1. amorphous SiO2 with a surface Si-CH3 density of 4.1 nm⁻², etch step (*O)2Si(CH3)2 + H2O(g) → (*O)Si(CH3)2(OH) + *OH (H2O breaking the Si-O back bond), attack on the 1.64 Å bond of the Si with pre-reaction bonds to O (1.64, 1.65 Å) and C (1.84, 1.85 Å), in a cell of 1.45 nm²: rev-vdW-DF2//r2SCAN+rVV10 (remark: not checked against measurements; one patch of a glass that a learned potential made; one site of one small amorphous model) energy of adsorption before reaction (negative = favourable) -0.40 eV, relative energy of the product at the best site found (separated reactants as zero) -0.86 eV
2. interstitial H near the interface of amorphous HfO2 on amorphous InGaZnO4, 3.3 Å into the amorphous HfO2 from interface 2, bonded to 1 O at charge +1, bonded to 1 Hf + 1 In at charge -1: HISS (remark: one site in one model; shallow levels aren't counted) only stable charge state within the gap of amorphous InGaZnO4 1 e
3. adsorbed cyclic CH2CH2CH2CHCH on the CoAl(110) surface exposing both Al and Co: rev-vdW-DF2 shortest C-Co distance (adsorbate C, surface Co) 2.03 Å, shortest C-Al distance (adsorbate C, surface Al) 2.41 Å, shortest H-Co distance (adsorbate H, surface Co) 1.71 Å, intra-adsorbate C–H bond length 1.18 Å, longest C-C bond length in the adsorbate 1.55 Å
4. bare W(110), bis(ethylbenzene)molybdenum adsorbed on a full inhibitor layer of acetic acid (bound by AcOH → C2H3O2* + ½ H2; 7.4 per nm²), 1.48 nm² cell, gas at 10 Pa: transition-state theory on r2SCAN+rVV10 (remark: not checked against measurements; with estimated vibrations) log10 of the equilibrium fractional coverage by the intact molecule at 250 °C, ignoring reactions -8.1
5. elementary step BHOH* + * → BOH* + H* on Mo(110): RPBE//rev-vdW-DF2 (remark: not checked against measurements) Δ_rE for separately adsorbed species -0.14 eV
6. uncovered amorphous HfO2 surface, etch step *HfF3 + HF(g) → *HfF3-F + H (on 1 O) (HF splitting its H-F bond; once the site has reacted with 3 HF), A = 1.19 nm² per surface cell: ωB97M-V//r2SCAN+rVV10 (remark: not checked against measurements; a higher saddle may lie on the way; a lower path may exist; one patch of a glass that a learned potential made; other bonds change too; the product isn't quite the equation's) E_a,rev 0.75 eV
7. copper–krypton neutral-atom pair in isolation, lowest state found, referenced to the free atoms: scalar-relativistic CCSD(T) (remark: not checked against measurements) pair interaction energy at an interatomic distance of 0.8 Å 305.4 eV, pair interaction energy at an interatomic distance of 0.9 Å 178.9 eV, pair interaction energy at an interatomic distance of 1 Å 109.3 eV, pair interaction energy at an interatomic distance of 1.1 Å 68.93 eV, pair interaction energy at an interatomic distance of 1.2 Å 44.23 eV, pair interaction energy at an interatomic distance of 1.3 Å 28.53 eV
8. an isolated pair of neutral Zn and Re atoms, lowest electronic state found, head-on collision, by centre-of-mass energy: scalar-relativistic PBE0 (remark: not checked against measurements) distance of closest approach at 300 eV 0.875 Å, distance of closest approach at 1000 eV 0.657 Å, distance of closest approach at 3000 eV 0.4825 Å
9. isolated W atom on a single MoTe2 layer: r2SCAN+rVV10 shortest distance to an Te atom at the transition state of the lowest-barrier hop 2.82 Å, transition-state height above the clean surface's topmost atom, for the lowest-barrier hop 2.16 Å, Bader charge at the saddle point of the lowest-barrier hop 0.22 e, absolute Hirshfeld spin moment of the adatom at the saddle point of the easiest hop 4.78 Bohr magnetons
10. P2 adsorbed on Ru/Si-terminated CsCl-type RuSi(110): rev-vdW-DF2 shortest P-Si distance (adsorbate P, surface Si) 2.30 Å, shortest P-Ru distance (adsorbate P, surface Ru) 2.45 Å, r(P–P) within the adsorbate 2.45 Å
11. Si(100)-2×1 surface saturated with H–Si–Si–OH dimers, all oriented the same way within a row, C atom (in a molecule with no bond to the surface; bonded to 2 O and C) of intact adsorbed acetic acid, adsorbed at a surface density of 0.85 × 10¹⁴ per cm²: HSE06 ΔSCF on r2SCAN+rVV10 geometries (remark: not checked against measurements; at best metastable, as a reacted form is lower; less sure, as electrons probably drifted into a level that the hole pulls down; a charge-transfer final state, so the main line may lie higher) BE(C 1s) − BE(C 1s, C bonded to 2 O and C in AcOH gas) -2.22 eV
12. junction of two C11b-phase WSi2(110) electrodes with interfacial O at an areal density of 7.1 atoms nm⁻², layers listed bottom to top, close-packed directions aligned: PBEsol (remark: the same calculation in r2SCAN missed its lab check; an idealized interface; a lower structure may exist) W_sep at the weakest cut 2.39 J m⁻²
13. 4H-SiC [P63mc], point defect H_i, net magnetization 0 μB (q = +1), 1 μB (q = 0): r2SCAN (remark: a lower electronic state was found; one charge is never the lowest (negative U); one vibration describes it poorly; from an extrapolated curve; such barriers missed their lab check, and real ones can be far lower) classical activation energy for electron capture at charge +1, from the CC diagram 0.21 eV, Marcus barrier for electron capture in charge state +1 0.17 eV, Marcus-theory energy barrier to hole capture, initial charge 0 0.00 eV
14. an adlayer of CO on Ni/Si-terminated NiSi(010) (axes b < a < c), 1.16 nm² cell: rev-vdW-DF2 (remark: not checked against measurements) average chemisorption or physisorption energy per adsorbate at 12.1 per nm², negative if bound -0.94 eV, average chemisorption or physisorption energy per adsorbate at 13.9 per nm², negative if bound -0.82 eV
15. reaction Cu(hfac)2* → Cu(hfac)* + hfac* on Al-terminated θ-CuAl2(001) precovered with 15.9 Al per nm², 1.83 nm² cell, hfac: hexafluoroacetylacetonate: harmonic transition-state theory on rev-vdW-DF2 (remark: this method missed its lab check on clean surfaces' barriers; it may split as it lands; may be too fast, as any rise to the separated fragments isn't counted) log10 of the forward rate coefficient in s⁻¹ at 200 °C 11.5, log10 of the forward rate coefficient in s⁻¹ at 300 °C 11.6, log10 of the forward rate coefficient in s⁻¹ at 400 °C 11.7
16. amorphous Si3N4 surface with 4.3 NH2 nm⁻² and 4.3 NH nm⁻², reaction N-H* + Hf(NMe2)4 → N-Hf(NMe2)3* + HNMe2 (Hf(NMe2)4 = tetrakis(dimethylamido)hafnium) at a full inhibitor layer of HCOOH (bound by HCOOH + NH2* → CHO2* + NH3; 4.3 per nm²), 1.16 nm² surface unit cell, gas-phase pressure of 10 Pa: transition-state theory on optB88-vdW//r2SCAN+rVV10 (remark: not checked against measurements; an unconfirmed saddle; its edge-sharing tetrahedra may be unusually reactive; one patch of a glass that a learned potential made; the separated products may be too high; the slab has a lower form; with estimated vibrations) log10 of the site-normalized net reaction rate in s⁻¹ at 150 °C, with competing channels neglected 2.3, log10 of the site-normalized net reaction rate in s⁻¹ at 250 °C, with competing channels neglected 1.0, log10 of the site-normalized net reaction rate in s⁻¹ at 350 °C, with competing channels neglected 0.1
17. amorphous InGaZnO4, Ga atom (neighbours O at 1.85, 1.85 and 1.85 Å; H at 1.65 Å; nearest metal Zn at 3.03 Å; 1.65 Å from the defect) at an O vacancy holding one H (charge +1; as H on metal; the missing O was bonded to 2 Ga and 1 Zn; nearest metals Ga at 1.8 Å, Zn at 1.8 Å, Ga at 2.9 Å, Zn at 3.8 Å and Ga at 3.9 Å): r2SCAN (remark: such values missed their lab check; a learned potential made the glass) ⁷¹Ga NMR quadrupolar coupling parameter C_Q 15.8 MHz, asymmetry parameter of the nuclear quadrupole interaction 0.69
18. TaN [P-6m2], free-standing 0.73 nm thick (11-20) film, 5 atomic layers, 300 K, current along [1-100]: PBEsol on rescaled r2SCAN geometries (remark: not checked against measurements; functionals differ widely on its moments) G_ball/W 2.07 G₀/nm, ballistic conductance per unit cross-sectional area 0.219 ×10¹⁵ S/m², ratio of ballistic conductance per cross-sectional area to that of the bulk 4.72, fraction of bulk conductivity at the same constant scattering time 1.91, max(G_up, G_down)/G_total in the ballistic limit 50 %
19. alpha-Al2O3 [R-3c], point defect Au_i, total magnetic moment 0 μB for q = +1 and 1 μB for q = 0, metastable configuration at q = +1: DD-r2SCAN (remark: one charge is never the lowest (negative U)) (+/0) charge transition level above the VBM 6.75 eV, donor ionization energy (+/0) 3.40 eV
20. reactant complex of the gas-phase abstraction Ru(cymene)(chd) + H → Ru(cyclo[CH2CHCHCHCHCH])(cymene) + H2, doublet; chd: 1,3-cyclohexadiene, cymene: p-cymene: ωB97X-D3(BJ) r_C–H (bond cleaved in the reaction) 1.10 Å, carbon-hydrogen bond order from Mayer analysis for the bond that the reaction breaks 0.94, interatomic distance for the H-H bond made in the reaction 2.59 Å, bond order (Mayer) of the H-H bond created by the reaction 0.00
21. reaction Ru(PhEt)(chd)* → Ru(cyclo[C(CHCH3)CHCHCHCHCH])(chd)* + H* on Ru(0001) precovered with 5.0 O per nm², 1.59 nm² cell, PhEt: ethylbenzene, chd: 1,3-cyclohexadiene: harmonic transition-state theory on rev-vdW-DF2 (remark: this method missed its lab check on clean surfaces' barriers; any barrier to entering the layer is left out; may be too fast, as any rise to the separated fragments isn't counted) log10(reaction probability per collision from the gas) at 300 °C, site blocking by the layer ignored 0.0
22. phosphosilicate glass with one P to eight Si (modelled as Si32P4O74), reaction P-O + NH3 → P-NH2 + H-O of one molecule with one P-O bond, lowest found in a search over such bonds: r2SCAN+rVV10 (remark: barely checked against measurements; the glass is a bond-switching model; probably about 0.2 eV too low, to judge by coupled cluster on molecules; a higher saddle may lie on the way) reaction barrier measured from the free molecule and the empty glass 1.00 eV
23. Chevrel LiMo6S8, r2SCAN-optimized geometry: r2SCAN average carrier speed at the Fermi level 2.23 ×10⁵ m/s
24. C14 Laves phase CsNa2 [P63/mmc], r2SCAN structure: r2SCAN+SOC + Boltzmann transport with a constant mean free path (remark: the same calculation in r2SCAN missed its lab check) Hall carrier density at 295 K from the absolute value of the average Hall coefficient 1.13 ×10²² cm⁻³, Hall mobility per nanometre of carrier mean free path (T = 295 K) 1.50 cm2/V·s
25. beta-Ga2O3, point defect C_i, charge 0, at a 3-fold site of O, C1 symmetry, local vibrational mode: the 2nd highest of 2, an asymmetric Ga-C-Ga stretch: RPBE at r2SCAN's lattice (remark: its lab check passed, but had no case like this) wave number within the harmonic approximation 866 1/cm
26. the gas-phase dissociative ionization e⁻ + SnCl3(acac) → SnCl3 + acac⁺ (rearranged) + 2 e⁻, acac: acetylacetonato: r2SCAN-D4//ωB97X-D3(BJ) (remark: not checked against measurements) thermodynamic threshold (T = 0 K) 11.41 eV
27. a regular Si-Si bond with added H near the interface of nitrided SiO2 on Si(001), 1.2 Å into the Si from interface 1: TASK (remark: one site in one model; the same calculation in HSE06 missed its lab check) ε(+1/-1) − E_VBM, Si 0.61 eV
28. gas-phase dissociative attachment (e + Mo(CO)3(PH3) → CO + Mo(CO)2(PH3)⁻): B2GP-PLYP-D3(BJ)//ωB97X-D3(BJ) (remark: not checked against measurements) thermodynamic threshold (T = 0 K) 0.97 eV
29. antiparallel HfSe2 homobilayer with the stacking sequence AbC AcB, under -2% biaxial strain, stacking listed bottom to top, anions in uppercase: rev-vdW-DF2 with spin-orbit coupling (remark: not checked against measurements; rough, as the gap is nearly or fully closed) VB edge position at Γ relative to E_vac on the upper side -5.213 eV, fraction of the VBM state localized on layer 1 from the bottom 52 %, fraction of the VBM state localized on layer 2 from the bottom 48 %, vacuum-aligned CBM at M (top-side vacuum reference) -5.223 eV, layer-resolved CBM weight (layer 1, numbered bottom to top) 1 %, layer-resolved CBM weight (layer 2, numbered bottom to top) 99 %
30. polar orthorhombic (Pca21) ZrO2 with Ge on 6.25% of the cation sites, (001) film at -1% biaxial strain, one quasi-random Zr30Ge2O64 cell, uniform polarization reversal with oxygen crossing the cation planes, through Pbcm: r2SCAN (remark: the same calculation in r2SCAN+rVV10 missed its lab check; real films switch at far lower fields) intrinsic coercive field from max. dE/dP along the path, forward switching 17.3 MV/cm, ideal coercive field from the steepest point of the switching energy profile, backward 17.5 MV/cm
31. gas-phase dissociative ionization e⁻ + GeMe3(OSiH3) → GeMe3 + SiH3O⁺ (rearranged) + 2 e⁻: ωB97M-V//ωB97X-D3(BJ) (remark: not checked against measurements) thermodynamic threshold (T = 0 K) 10.93 eV
32. wet-etch step in which aqueous NH2O⁻ breaks the Ge-Si bond of the SiGe cluster model Ge(SiH3)(OH)2-SiH3, extra explicit waters: 3, etchant: 1 M, mechanism: associative: r2SCAN-D4/SMD//B3LYP-D4 (remark: this method missed its lab check) Gibbs free energy of the product complex relative to the separated reactants at 25 °C -22.3 kJ/mol